Relaxed structures from a DFT study of an O vacancy near the interface of amorphous Al2O3 on SnO(001)

They can include metastable forms and reference structures, such as a clean host or a free molecule. Learned potentials proposed many of the starting structures, and made any amorphous part.

A reaction's end (Al50O122Sn48), relaxed in r2SCAN+rVV10:
220
Lattice="10.7281 0 0 0 10.7281 0 0 0 28.4067" pbc="T T T"
Sn 7.096 1.948 1.683
Sn 1.763 2.003 1.722
Sn 4.538 4.598 1.682
Sn 9.957 4.714 1.653
Sn 7.157 7.359 1.659
Sn 9.712 10.098 1.667
Sn 1.835 7.412 1.849
Sn 4.308 9.969 1.88
O 8.556 3.354 2.713
O 0.315 0.719 2.841
O 5.921 5.933 2.821
O 3.237 5.995 2.822
O 8.605 6.041 2.794
O 0.359 8.779 2.813
O 5.67 0.569 2.857
O 5.87 3.25 2.939
O 3.192 3.31 2.907
O 0.499 3.401 2.936
O 0.571 6.092 2.918
O 5.725 8.61 2.859
O 8.415 8.726 2.881
O 2.977 0.636 2.981
O 8.339 0.692 2.954
O 3.038 8.653 3.158
Sn 9.78 2.048 3.994
Sn 7.258 4.645 3.951
Sn 1.869 4.672 4.04
Sn 9.818 7.394 3.988
Sn 7.069 10.016 4.032
Sn 4.45 1.965 4.063
Sn 4.529 7.247 4.061
Sn 1.614 10.083 4.089
Sn 1.779 1.918 6.527
Sn 7.137 1.902 6.52
Sn 4.567 4.561 6.525
Sn 9.931 4.612 6.51
Sn 1.825 7.283 6.523
Sn 7.189 7.271 6.518
Sn 4.391 9.927 6.529
Sn 9.751 9.972 6.522
O 5.724 0.535 7.633
O 0.363 0.589 7.641
O 8.565 3.259 7.607
O 3.237 5.913 7.634
O 8.601 5.944 7.648
O 0.396 8.633 7.619
O 5.765 8.584 7.637
O 3.039 0.548 7.698
O 8.401 0.58 7.724
O 3.199 3.23 7.653
O 5.881 3.219 7.746
O 0.511 3.271 7.722
O 5.924 5.901 7.687
O 0.562 5.952 7.704
O 8.45 8.621 7.73
O 3.088 8.592 7.762
Sn 4.463 1.875 8.824
Sn 9.822 1.92 8.805
Sn 1.887 4.591 8.813
Sn 7.256 4.579 8.809
Sn 4.511 7.239 8.817
Sn 9.872 7.281 8.814
Sn 7.073 9.943 8.822
Sn 1.709 9.95 8.818
Sn 9.962 4.46 11.25
Sn 1.804 1.793 11.274
Sn 7.133 1.829 11.348
Sn 4.649 4.498 11.302
Sn 1.926 7.209 11.298
Sn 7.147 7.222 11.311
Sn 9.738 9.934 11.289
Sn 4.386 9.865 11.386
O 3.265 3.126 12.339
O 0.335 0.511 12.374
O 8.603 3.173 12.398
O 3.303 5.833 12.399
O 0.623 5.859 12.434
O 8.657 5.858 12.354
O 0.39 8.538 12.355
O 3.015 0.475 12.537
O 5.706 0.491 12.488
O 8.376 0.474 12.52
O 0.561 3.166 12.469
O 5.987 5.846 12.499
O 5.778 8.543 12.482
O 5.919 3.172 12.594
O 3.082 8.512 12.634
O 8.463 8.515 12.576
Sn 9.906 7.175 13.36
Sn 1.974 4.451 13.529
Sn 9.862 1.855 13.632
Sn 7.303 4.512 13.644
Sn 4.451 1.841 13.674
Sn 4.524 7.155 13.706
Sn 1.678 9.9 13.667
Sn 7.07 9.892 13.671
O 10.479 4.569 15.616
Al 10.405 6.53 15.877
O 1.512 6.254 16.051
O 3.059 8.811 16.385
Al 1.368 4.53 16.535
O 0.113 8.201 16.654
O 8.94 6.079 16.909
Al 1.882 7.71 16.947
O 2.617 3.519 17.052
Al 9.52 4.402 17.094
O 8.935 0.074 17.299
O 0.586 1.661 17.288
O 8.633 2.983 17.57
Al 9.902 9.311 17.627
Al 3.837 9.782 17.565
O 5.814 4.062 17.655
Al 2.211 2.029 17.81
O 3.4 0.712 17.884
Al 9.726 1.557 17.874
O 8.332 8.569 17.95
O 0.274 4.713 18.051
Al 7.399 10.251 18.18
Al 6.96 2.999 18.368
Al 8.353 6.872 18.373
O 4.366 6.689 18.474
O 1.721 7.107 18.646
O 6.71 1.242 18.688
O 6.746 6.681 18.892
Al 5.516 7.978 18.909
Al 5.729 5.183 18.997
O 3.017 9.335 19.085
O 10.715 9.442 19.21
Al 0.487 5.92 19.363
O 9.608 1.266 19.592
O 9.447 6.205 19.582
O 2.203 1.957 19.672
Al 3.229 6.169 19.681
Al 3.005 0.289 19.818
O 7.082 4.107 19.792
Al 1.571 8.579 19.935
O 7.7 10.145 19.968
O 1.882 5.025 20.19
O 4.562 5.159 20.423
Al 6.421 0.79 20.462
Al 9.547 10.09 20.456
O 4.555 0.594 20.647
O 5.674 8.422 20.684
Al 2.091 3.32 20.806
O 0.531 7.287 20.777
O 2.981 7.375 21.017
Al 9.979 2.047 21.073
O 1.881 10.01 21.088
O 8.934 8.485 21.307
O 6.238 2.312 21.41
Al 9.404 6.696 21.361
Al 7.216 9.013 21.526
O 0.571 3.069 21.605
Al 7.239 3.906 21.561
O 10.051 0.422 21.831
O 3.556 3.18 21.799
O 8.84 3.169 21.824
O 7.853 5.82 21.892
Al 4.45 7.939 21.89
Al 4.617 1.806 21.963
Al 1.472 6.439 22.076
O 6.843 10.69 22.099
Al 4.333 4.857 22.214
O 10.567 5.599 22.352
O 4.975 6.51 22.719
Al 2.086 9.495 22.746
Al 10.097 3.919 22.932
O 2.619 5.299 22.894
O 6.004 4.335 23.006
O 3.847 9.225 22.956
Al 6.715 6.353 23.14
O 6.898 8.247 23.092
O 1.478 7.86 23.227
Al 10.49 0.586 23.545
Al 7.375 0.613 23.613
O 4.378 1.086 23.553
O 1.353 10.627 23.846
O 10.475 2.305 23.933
O 7.279 2.272 24.121
O 8.938 10.681 24.125
O 9.1 4.41 24.346
Al 4.656 9.981 24.353
O 3.985 3.678 24.645
Al 2.643 4.83 24.625
Al 5.852 3.358 24.672
O 7.132 6.629 24.847
O 6.403 10.401 24.822
Al 1.433 7.452 24.936
Al 6.922 8.442 24.9
Al 3.722 1.836 25.093
O 1.058 4.304 25.193
O 5.123 8.406 25.252
Al 8.376 2.986 25.426
O 2.875 6.441 25.406
O 10.657 6.727 25.465
Al 0.475 2.548 25.578
O 3.589 10.614 25.631
O 2.084 1.841 25.702
Al 10.073 5.032 25.705
Al 1.672 0.006 25.815
O 1.412 8.917 25.816
O 5.282 2.038 25.886
O 6.969 4.025 25.901
Al 9.082 10.599 25.915
O 10.679 0.592 25.977
O 8.458 8.862 26.03
Al 4.307 7.207 26.294
Al 6.307 0.744 26.425
O 8.011 1.188 26.419
Al 7.051 5.709 26.35
O 9.84 3.326 26.454
Al 9.58 7.553 26.679
O 8.757 5.975 26.865
O 5.529 6.22 26.993
O 3.412 8.239 27.429
Al 3.875 9.993 27.391
Al 1.59 8.685 27.605
O 5.518 10.502 27.586
O 2.122 10.406 27.695
O 10.669 8.147 27.896

A reaction's end (Al50H2O122Sn48), relaxed in HSE06+D3(BJ):
222
Lattice="10.7281 0 0 0 10.7281 0 0 0 28.4067" pbc="T T T"
Sn 7.06 1.933 1.721
Sn 4.517 4.606 1.709
Sn 9.921 4.697 1.691
Sn 7.147 7.342 1.697
Sn 9.683 10.082 1.712
Sn 1.716 2.012 1.752
Sn 1.818 7.437 1.868
Sn 4.282 9.979 1.898
O 8.516 3.329 2.745
O 3.224 6.023 2.829
O 8.595 6.015 2.842
O 5.625 0.562 2.901
O 0.272 0.723 2.867
O 3.154 3.33 2.92
O 5.91 5.926 2.853
O 0.563 6.101 2.913
O 5.702 8.606 2.858
O 8.396 8.7 2.925
O 0.343 8.781 2.853
O 2.937 0.652 2.987
O 8.299 0.664 2.98
O 5.832 3.242 2.963
O 0.459 3.406 2.98
O 3.022 8.678 3.172
Sn 9.74 2.036 4.021
Sn 7.227 4.628 3.98
Sn 1.843 4.689 4.047
Sn 9.809 7.379 4.014
Sn 4.405 1.972 4.077
Sn 4.508 7.259 4.068
Sn 7.035 9.997 4.053
Sn 1.594 10.092 4.106
Sn 1.725 1.932 6.526
Sn 7.088 1.897 6.519
Sn 4.532 4.574 6.522
Sn 9.895 4.607 6.511
Sn 1.806 7.297 6.521
Sn 7.171 7.266 6.519
Sn 4.358 9.938 6.527
Sn 9.719 9.967 6.524
O 5.673 0.537 7.643
O 0.311 0.594 7.636
O 3.149 3.249 7.634
O 8.515 3.248 7.592
O 3.219 5.933 7.629
O 0.376 8.639 7.615
O 5.746 8.585 7.615
O 2.988 0.566 7.677
O 8.351 0.568 7.705
O 5.832 3.22 7.734
O 0.46 3.276 7.729
O 5.905 5.903 7.677
O 8.583 5.932 7.65
O 0.544 5.958 7.678
O 8.43 8.61 7.728
O 3.068 8.611 7.757
Sn 4.41 1.887 8.803
Sn 9.769 1.915 8.789
Sn 1.851 4.604 8.794
Sn 7.22 4.572 8.792
Sn 4.492 7.251 8.797
Sn 9.854 7.276 8.799
Sn 7.04 9.937 8.805
Sn 1.678 9.961 8.801
Sn 1.724 1.812 11.224
Sn 9.914 4.453 11.228
Sn 7.069 1.824 11.318
Sn 4.606 4.515 11.253
Sn 1.902 7.221 11.265
Sn 7.151 7.223 11.28
Sn 4.359 9.881 11.326
Sn 9.697 9.915 11.279
O 3.187 3.156 12.257
O 8.656 5.845 12.348
O 0.377 8.53 12.35
O 0.271 0.51 12.351
O 2.948 0.495 12.442
O 8.535 3.158 12.356
O 0.609 5.863 12.391
O 3.287 5.855 12.362
O 5.975 5.856 12.44
O 5.773 8.552 12.402
O 5.638 0.497 12.466
O 8.309 0.454 12.472
O 0.494 3.168 12.456
O 5.847 3.182 12.548
O 3.077 8.539 12.573
O 8.46 8.489 12.577
Sn 9.905 7.156 13.347
Sn 1.935 4.464 13.483
Sn 4.358 1.857 13.597
Sn 9.8 1.853 13.59
Sn 7.25 4.51 13.597
Sn 4.513 7.176 13.637
Sn 1.662 9.914 13.61
Sn 7.023 9.88 13.628
H 7.069 1.689 15.726
O 10.498 4.562 15.658
H 6.424 2.053 15.836
Al 10.42 6.522 15.886
O 1.525 6.257 16.064
O 3.068 8.81 16.413
Al 1.386 4.539 16.556
O 0.123 8.2 16.668
O 8.969 6.075 16.936
O 2.621 3.498 17.027
Al 1.888 7.712 16.96
Al 9.562 4.407 17.147
O 8.961 0.072 17.336
O 0.606 1.646 17.328
O 8.685 2.993 17.647
Al 3.849 9.776 17.588
O 5.855 4.05 17.695
Al 9.924 9.306 17.656
Al 2.231 2.024 17.821
O 3.42 0.707 17.9
Al 9.757 1.549 17.925
O 8.355 8.57 17.975
O 0.319 4.728 18.082
Al 7.432 10.251 18.223
Al 7 2.998 18.42
Al 8.385 6.875 18.396
O 4.404 6.693 18.501
O 6.75 1.24 18.733
O 1.754 7.115 18.661
O 6.779 6.676 18.905
Al 5.555 7.976 18.929
Al 5.759 5.183 19.023
O 3.046 9.342 19.109
O 0.013 9.435 19.231
Al 0.524 5.937 19.389
O 9.647 1.24 19.635
O 9.482 6.213 19.599
O 2.245 1.968 19.683
Al 3.263 6.182 19.703
Al 3.037 0.296 19.832
O 7.098 4.11 19.833
Al 1.604 8.586 19.95
O 7.733 10.14 20.002
O 1.916 5.039 20.213
O 4.583 5.158 20.434
Al 6.445 0.783 20.494
Al 9.584 10.087 20.483
O 4.582 0.605 20.663
O 5.711 8.419 20.698
Al 2.124 3.328 20.815
O 0.568 7.292 20.79
O 3.016 7.382 21.035
Al 10.017 2.028 21.112
O 1.913 10.012 21.099
O 8.965 8.479 21.328
O 6.271 2.302 21.44
Al 9.435 6.695 21.377
Al 7.251 9.013 21.538
O 0.6 3.076 21.599
Al 7.269 3.898 21.591
O 3.585 3.184 21.81
O 8.872 3.161 21.831
O 10.092 0.407 21.863
O 7.893 5.815 21.915
Al 4.488 7.94 21.902
Al 4.645 1.812 21.976
Al 1.51 6.437 22.079
O 6.858 10.681 22.117
Al 4.363 4.859 22.219
O 10.603 5.6 22.35
O 5.011 6.506 22.718
Al 2.12 9.486 22.749
Al 10.13 3.921 22.921
O 2.656 5.302 22.903
O 6.028 4.333 23.014
O 3.879 9.222 22.964
Al 6.745 6.358 23.14
O 6.921 8.245 23.097
O 1.516 7.853 23.232
Al 7.387 0.617 23.621
Al 10.518 0.576 23.583
O 4.408 1.088 23.559
O 1.387 10.616 23.844
O 10.512 2.306 23.915
O 7.304 2.274 24.129
O 8.946 10.685 24.119
O 9.137 4.406 24.337
Al 4.683 9.983 24.355
Al 2.679 4.83 24.628
Al 5.875 3.354 24.677
O 4.012 3.673 24.652
O 7.154 6.634 24.844
O 6.424 10.401 24.829
Al 1.472 7.445 24.935
Al 6.944 8.442 24.898
Al 3.748 1.832 25.094
O 1.093 4.305 25.188
O 5.15 8.412 25.258
Al 8.405 2.998 25.412
O 2.911 6.437 25.413
O 10.695 6.721 25.455
Al 0.508 2.557 25.551
O 3.616 10.619 25.627
O 2.105 1.835 25.692
Al 10.106 5.031 25.69
Al 1.699 -0.001 25.797
O 1.454 8.909 25.807
O 10.696 0.576 25.922
O 5.307 2.041 25.889
O 6.999 4.03 25.894
Al 9.091 10.595 25.9
O 8.485 8.856 26.016
Al 7.081 5.714 26.341
Al 4.338 7.212 26.3
Al 6.325 0.743 26.429
O 8.03 1.174 26.43
O 9.873 3.321 26.435
Al 9.615 7.551 26.657
O 8.791 5.977 26.844
O 5.566 6.228 26.99
O 3.437 8.241 27.435
Al 3.89 9.996 27.384
Al 1.614 8.69 27.596
O 5.522 10.517 27.592
O 2.14 10.409 27.677
O 10.697 8.15 27.871

A reaction's end (Al50H2O122Sn48), relaxed in HSE06+D3(BJ):
222
Lattice="10.7281 0 0 0 10.7281 0 0 0 28.4067" pbc="T T T"
Sn 7.109 1.926 1.717
Sn 4.556 4.599 1.704
Sn 9.963 4.701 1.687
Sn 7.174 7.335 1.692
Sn 9.716 10.088 1.713
Sn 1.764 2.015 1.752
Sn 1.836 7.441 1.869
Sn 4.311 9.975 1.894
O 8.568 3.327 2.737
O 3.251 6.025 2.807
O 8.624 6.013 2.832
O 5.668 0.55 2.887
O 0.318 0.73 2.861
O 3.205 3.33 2.925
O 5.939 5.915 2.854
O 0.59 6.107 2.92
O 5.724 8.597 2.85
O 8.418 8.696 2.912
O 0.364 8.788 2.859
O 2.982 0.653 2.989
O 8.343 0.663 2.989
O 5.883 3.231 2.954
O 0.51 3.412 2.973
O 3.044 8.676 3.165
Sn 9.788 2.039 4.02
Sn 7.268 4.621 3.975
Sn 1.886 4.692 4.044
Sn 9.832 7.38 4.013
Sn 7.068 9.991 4.049
Sn 4.455 1.967 4.074
Sn 4.535 7.252 4.06
Sn 1.63 10.096 4.107
Sn 1.785 1.93 6.523
Sn 7.146 1.887 6.515
Sn 4.58 4.568 6.518
Sn 9.944 4.604 6.508
Sn 1.846 7.294 6.517
Sn 7.211 7.254 6.514
Sn 4.409 9.932 6.523
Sn 9.77 9.963 6.52
O 5.733 0.526 7.637
O 0.372 0.593 7.625
O 3.206 3.246 7.635
O 8.572 3.238 7.587
O 3.26 5.93 7.619
O 8.623 5.923 7.644
O 0.419 8.638 7.614
O 5.79 8.576 7.61
O 3.048 0.565 7.674
O 8.411 0.559 7.705
O 5.889 3.21 7.72
O 0.517 3.275 7.719
O 5.946 5.892 7.678
O 0.585 5.956 7.678
O 3.112 8.607 7.747
O 8.474 8.599 7.712
Sn 4.47 1.881 8.799
Sn 9.83 1.91 8.784
Sn 1.901 4.601 8.792
Sn 7.269 4.561 8.788
Sn 4.533 7.244 8.794
Sn 9.896 7.271 8.794
Sn 7.093 9.925 8.798
Sn 1.731 9.96 8.796
Sn 1.809 1.811 11.227
Sn 9.976 4.443 11.224
Sn 9.774 9.904 11.248
Sn 7.145 1.811 11.29
Sn 4.654 4.508 11.263
Sn 1.954 7.207 11.271
Sn 7.192 7.197 11.264
Sn 4.421 9.873 11.313
O 0.357 0.497 12.327
O 8.603 3.14 12.342
O 3.26 3.151 12.287
O 8.698 5.821 12.345
O 0.434 8.523 12.347
O 8.399 0.443 12.435
O 3.033 0.494 12.448
O 5.72 0.486 12.435
O 0.562 3.16 12.445
O 3.33 5.848 12.381
O 0.654 5.853 12.399
O 5.821 8.532 12.376
O 5.92 3.166 12.52
O 6.021 5.839 12.454
O 8.52 8.467 12.517
O 3.129 8.536 12.56
Sn 9.946 7.15 13.33
Sn 1.983 4.45 13.503
Sn 4.461 1.84 13.597
Sn 9.865 1.829 13.572
Sn 7.312 4.484 13.59
Sn 4.571 7.177 13.632
Sn 1.723 9.912 13.596
Sn 7.103 9.867 13.606
O 10.498 4.568 15.663
Al 10.42 6.52 15.875
O 1.522 6.231 16.074
O 3.028 8.779 16.413
Al 1.37 4.525 16.611
O 0.131 8.184 16.674
H 6.479 10.327 16.839
O 8.94 6.101 16.912
Al 1.867 7.668 16.983
Al 9.533 4.441 17.129
O 2.697 3.646 17.187
O 9.155 0.132 17.31
O 0.664 1.887 17.318
O 8.685 3.022 17.637
Al 3.665 9.806 17.589
O 5.872 4.105 17.666
Al 9.934 9.298 17.653
O 3.398 0.745 17.909
Al 9.835 1.631 17.92
Al 2.289 2.128 17.881
O 8.35 8.615 17.927
Al 7.516 10.46 18.032
O 0.267 4.754 18.099
H 5.244 9.191 18.08
Al 7.015 3.071 18.411
Al 8.332 6.931 18.355
O 4.311 6.627 18.51
O 1.705 7.104 18.693
O 6.795 1.364 18.771
O 6.718 6.708 18.884
Al 5.706 5.178 19.023
Al 5.416 7.863 19.034
O 2.912 9.377 19.107
O 10.704 9.433 19.253
Al 0.449 5.95 19.404
O 9.654 1.267 19.618
O 9.41 6.252 19.584
O 2.224 1.976 19.73
Al 3.175 6.141 19.728
O 7.05 4.158 19.845
Al 2.976 0.299 19.887
O 7.639 10.143 19.889
Al 1.523 8.594 19.979
O 1.83 5.034 20.261
Al 9.491 10.101 20.441
Al 6.441 0.822 20.458
O 4.529 5.152 20.454
O 4.561 0.599 20.65
O 5.614 8.424 20.713
O 0.499 7.298 20.813
Al 2.073 3.33 20.87
O 2.961 7.38 21.039
Al 9.965 2.035 21.115
O 1.872 10.019 21.137
O 8.884 8.498 21.296
O 6.226 2.32 21.446
Al 9.365 6.712 21.366
Al 7.181 9.026 21.511
O 0.554 3.055 21.647
Al 7.217 3.913 21.596
O 10.007 0.406 21.847
O 3.547 3.175 21.837
O 8.823 3.175 21.825
O 7.833 5.836 21.915
Al 4.412 7.931 21.942
Al 4.615 1.802 21.973
Al 1.439 6.423 22.092
O 6.873 10.705 22.075
Al 4.315 4.848 22.244
O 10.531 5.597 22.346
O 4.949 6.5 22.743
Al 2.058 9.481 22.782
Al 10.072 3.921 22.935
O 2.595 5.293 22.909
O 5.989 4.344 23.025
O 3.816 9.218 22.99
Al 6.69 6.368 23.146
O 6.847 8.262 23.081
O 1.462 7.842 23.245
Al 7.358 0.616 23.61
Al 10.456 0.573 23.559
O 4.363 1.075 23.554
O 10.427 2.293 23.938
O 1.314 10.616 23.86
O 7.26 2.272 24.124
O 8.907 10.674 24.131
O 9.085 4.411 24.345
Al 4.636 9.985 24.367
O 3.966 3.673 24.646
Al 2.625 4.823 24.637
Al 5.833 3.355 24.677
O 7.12 6.649 24.84
O 6.383 10.403 24.812
Al 6.902 8.454 24.893
Al 1.426 7.441 24.952
Al 3.701 1.829 25.088
O 1.038 4.295 25.187
O 5.11 8.416 25.262
Al 8.361 2.991 25.414
O 2.865 6.431 25.419
O 10.649 6.717 25.466
Al 0.45 2.542 25.566
O 3.568 10.623 25.633
O 2.058 1.835 25.687
Al 10.056 5.028 25.701
Al 1.648 0.002 25.819
O 1.412 8.91 25.817
O 5.261 2.041 25.88
O 6.955 4.031 25.891
Al 9.054 10.598 25.914
O 10.653 0.584 25.975
O 8.443 8.861 26.025
Al 7.04 5.716 26.334
Al 4.297 7.211 26.299
Al 6.284 0.748 26.418
O 7.986 1.182 26.421
O 9.822 3.324 26.446
Al 9.57 7.552 26.668
O 8.744 5.977 26.849
O 5.522 6.223 26.98
O 3.401 8.24 27.434
Al 3.854 9.995 27.391
Al 1.578 8.684 27.609
O 5.489 10.515 27.577
O 2.105 10.405 27.691
O 10.66 8.141 27.879

A reaction's end (Al50O122Sn48), relaxed in HSE06+D3(BJ):
220
Lattice="10.7281 0 0 0 10.7281 0 0 0 28.4067" pbc="T T T"
Sn 7.095 1.927 1.725
Sn 4.543 4.6 1.713
Sn 9.947 4.696 1.696
Sn 7.159 7.335 1.701
Sn 9.701 10.082 1.718
Sn 1.75 2.01 1.758
Sn 1.826 7.436 1.87
Sn 4.299 9.974 1.896
O 8.553 3.325 2.753
O 3.238 6.02 2.822
O 8.61 6.011 2.841
O 5.654 0.553 2.893
O 0.303 0.723 2.866
O 3.191 3.327 2.932
O 5.925 5.919 2.865
O 0.577 6.101 2.924
O 5.71 8.599 2.862
O 8.403 8.695 2.925
O 0.351 8.78 2.861
O 2.967 0.649 2.997
O 8.328 0.661 2.994
O 5.869 3.234 2.964
O 0.496 3.406 2.98
O 3.029 8.673 3.171
Sn 9.774 2.034 4.027
Sn 7.253 4.623 3.985
Sn 9.82 7.376 4.019
Sn 4.44 1.965 4.081
Sn 1.87 4.689 4.051
Sn 4.518 7.254 4.069
Sn 7.052 9.992 4.056
Sn 1.615 10.09 4.11
Sn 1.768 1.929 6.534
Sn 7.13 1.893 6.527
Sn 4.562 4.571 6.529
Sn 9.925 4.605 6.519
Sn 1.821 7.295 6.529
Sn 7.186 7.261 6.526
Sn 4.383 9.935 6.535
Sn 9.744 9.964 6.531
O 5.712 0.533 7.642
O 0.351 0.592 7.633
O 3.192 3.247 7.65
O 8.558 3.243 7.606
O 3.237 5.93 7.631
O 0.389 8.637 7.628
O 5.759 8.582 7.626
O 3.027 0.565 7.694
O 8.391 0.565 7.722
O 5.875 3.217 7.734
O 0.504 3.274 7.73
O 5.923 5.899 7.692
O 8.6 5.928 7.652
O 0.561 5.956 7.694
O 8.443 8.605 7.73
O 3.082 8.608 7.762
Sn 4.454 1.884 8.811
Sn 9.814 1.912 8.796
Sn 1.882 4.602 8.803
Sn 7.25 4.569 8.8
Sn 4.507 7.247 8.806
Sn 9.868 7.273 8.807
Sn 7.066 9.933 8.812
Sn 1.703 9.961 8.809
Sn 1.791 1.81 11.246
Sn 9.955 4.454 11.232
Sn 7.129 1.821 11.311
Sn 4.637 4.516 11.271
Sn 1.917 7.22 11.278
Sn 7.157 7.22 11.293
Sn 4.384 9.881 11.342
Sn 9.737 9.917 11.278
O 0.327 0.51 12.341
O 3.251 3.155 12.306
O 8.666 5.839 12.346
O 5.696 0.497 12.449
O 8.594 3.154 12.363
O 0.621 5.864 12.404
O 3.299 5.856 12.372
O 0.384 8.532 12.361
O 5.78 8.553 12.426
O 3.008 0.498 12.487
O 8.365 0.453 12.481
O 0.552 3.169 12.452
O 5.91 3.178 12.535
O 5.989 5.852 12.47
O 3.083 8.537 12.585
O 8.464 8.486 12.574
Sn 9.91 7.156 13.347
Sn 1.965 4.466 13.5
Sn 9.854 1.849 13.594
Sn 4.444 1.855 13.62
Sn 7.292 4.5 13.602
Sn 1.689 9.915 13.627
Sn 7.058 9.889 13.631
Sn 4.524 7.176 13.656
O 10.479 4.562 15.648
Al 10.401 6.521 15.883
O 1.504 6.255 16.065
O 3.047 8.808 16.407
Al 1.361 4.537 16.554
O 0.102 8.2 16.663
O 8.945 6.074 16.926
O 2.596 3.497 17.029
Al 1.866 7.711 16.958
Al 9.533 4.404 17.131
O 8.934 0.069 17.323
O 0.576 1.651 17.319
O 8.645 2.989 17.614
Al 9.899 9.306 17.648
Al 3.825 9.775 17.584
O 5.822 4.056 17.683
Al 2.2 2.023 17.818
O 3.386 0.704 17.895
Al 9.723 1.55 17.907
O 8.33 8.568 17.965
O 0.286 4.723 18.076
Al 7.405 10.249 18.206
Al 6.966 3 18.4
Al 8.359 6.873 18.386
O 4.377 6.694 18.493
O 6.719 1.24 18.71
O 1.727 7.114 18.657
O 6.753 6.677 18.897
Al 5.529 7.977 18.921
Al 5.732 5.185 19.013
O 3.021 9.338 19.103
O 10.715 9.438 19.223
Al 0.497 5.935 19.381
O 9.613 1.249 19.619
O 9.457 6.216 19.591
O 2.215 1.966 19.678
Al 3.237 6.181 19.696
Al 3.009 0.294 19.825
O 7.075 4.11 19.816
Al 1.577 8.586 19.944
O 7.704 10.143 19.987
O 1.89 5.038 20.204
O 4.559 5.159 20.426
Al 6.419 0.785 20.477
Al 9.555 10.091 20.471
O 4.556 0.605 20.652
O 5.684 8.42 20.69
Al 2.098 3.328 20.808
O 0.541 7.293 20.784
O 2.99 7.381 21.029
Al 9.989 2.034 21.095
O 1.887 10.012 21.091
O 8.938 8.484 21.316
O 6.246 2.304 21.423
Al 9.41 6.699 21.367
Al 7.223 9.016 21.528
O 0.573 3.078 21.59
Al 7.243 3.9 21.576
O 10.066 0.413 21.847
O 3.56 3.184 21.8
O 8.846 3.165 21.821
O 7.867 5.818 21.903
Al 4.462 7.939 21.894
Al 4.621 1.813 21.964
Al 1.484 6.438 22.072
O 6.836 10.685 22.104
Al 4.338 4.859 22.211
O 10.577 5.602 22.342
O 4.986 6.507 22.711
Al 2.096 9.487 22.742
Al 10.105 3.923 22.911
O 2.63 5.303 22.894
O 6.005 4.333 23.001
O 3.855 9.223 22.956
Al 6.721 6.361 23.131
O 6.897 8.248 23.088
O 1.492 7.854 23.225
O 4.386 1.089 23.548
Al 7.367 0.619 23.61
Al 10.495 0.58 23.565
O 1.361 10.618 23.835
O 10.487 2.308 23.907
O 7.282 2.276 24.117
O 8.926 10.687 24.108
O 9.114 4.409 24.328
Al 4.662 9.985 24.345
O 3.989 3.675 24.641
Al 2.655 4.832 24.619
Al 5.854 3.356 24.665
O 7.133 6.636 24.834
O 6.404 10.403 24.818
Al 1.451 7.447 24.929
Al 6.923 8.444 24.889
Al 3.726 1.834 25.082
O 1.07 4.306 25.181
O 5.129 8.415 25.25
Al 8.383 2.998 25.402
O 2.89 6.438 25.404
O 10.673 6.722 25.447
Al 0.485 2.557 25.543
O 3.594 10.621 25.616
O 2.083 1.836 25.681
Al 10.084 5.032 25.682
Al 1.676 0.002 25.789
O 1.432 8.912 25.8
O 10.675 0.579 25.92
O 5.285 2.043 25.876
O 6.976 4.032 25.882
Al 9.071 10.598 25.889
O 8.466 8.859 26.008
Al 7.06 5.715 26.331
Al 4.318 7.213 26.291
Al 6.303 0.746 26.417
O 8.008 1.177 26.417
O 9.85 3.323 26.426
Al 9.595 7.553 26.651
O 8.769 5.978 26.836
O 5.545 6.23 26.98
O 3.417 8.243 27.426
Al 3.871 9.998 27.372
Al 1.595 8.691 27.588
O 5.501 10.522 27.582
O 2.123 10.41 27.671
O 10.681 8.146 27.865
